Calculated properties

[PBEsol] rutile MoO2 [P42/mnm], (100) surface, 11.7 Å film: mean density of states in a window of roughly ±0.2 eV centred on E_F = 0.541 states/eV per atom, spin polarization ratio near the Fermi energy = 1.80 %, largest single-site spin moment (m_max) = 1.712 μ_B
[PBE] FeB-type TiSi [Pnma], (100) surface, 6.5 Å film (remark: doubtful): mean density of states in a window of roughly ±0.2 eV centred on E_F = 0.546 states/eV per atom
[PBEsol] Cu2Al3 [C2/m], (010) surface, 8.7 Å film: mean density of states in a window of roughly ±0.2 eV centred on E_F = 0.364 states/eV per atom
[r2SCAN] Ru2Rh [Cmcm], (001) surface, 4.3 Å film: mean density of states in a window of roughly ±0.2 eV centred on E_F = 1.351 states/eV per atom
[LDA] (11-20)-oriented hexagonal STi surface [P-6m2, #187], 9.7 Å slab: mean density of states in a window of roughly ±0.2 eV centred on E_F = 0.947 states/eV per atom
[r²SCAN+rVV10] TaTi2Se6 [C2/m]: mean density of states in a window of roughly ±0.2 eV centred on E_F = 0.409 states/eV per atom
[PBEsol] (11-20)-oriented rhombohedral AlBNSb surface [R3m, #160], 5.1 Å slab: mean density of states in a window of roughly ±0.2 eV centred on E_F = 0.240 states/eV per atom
[PBE] (001)-oriented cubic Al12W surface [Im-3, #204], 7.5 Å slab: mean density of states in a window of roughly ±0.2 eV centred on E_F = 0.394 states/eV per atom
[PBE] orthorhombic Ni2Pd3PtSi3 [Amm2, #38]: mean density of states in a window of roughly ±0.2 eV centred on E_F = 0.212 states/eV per atom
[optB88-vdW] rhombohedral CHf2N3Ti2 [R-3m, #166]: mean density of states in a window of roughly ±0.2 eV centred on E_F = 0.346 states/eV per atom
[PBE+D3(BJ)] (010)-oriented orthorhombic AgAu surface [Pmmn, #59], 10.1 Å slab: mean density of states in a window of roughly ±0.2 eV centred on E_F = 0.274 states/eV per atom
[PBE] (100)-oriented monoclinic ordered Pt2Ge0.5Si0.5 surface [C2/m, #12], 13.3 Å slab: mean density of states in a window of roughly ±0.2 eV centred on E_F = 0.258 states/eV per atom